We ran r²SCAN+rVV10 with HSE06 band edges on Tm_{Sr} in inverse perovskite Sr3GeO (Pnma, no. 62) (4c position, (x, y, z) = (0.01, 0.25, 0.06), growth chemical potentials minimizing the defect's E_form) and found that its defect formation energy E^f for a mid-gap Fermi level is 0.88 eV. We ran r²SCAN with HSE06 band edges on a Sm dopant on a Mg site in MgB2C2 (Cmce) (8f position, fractional coordinates 0, 0.22, 0.49, synthesis conditions most favouring the defect) and found that its defect formation energy E^f for a mid-gap Fermi level is 0.83 eV.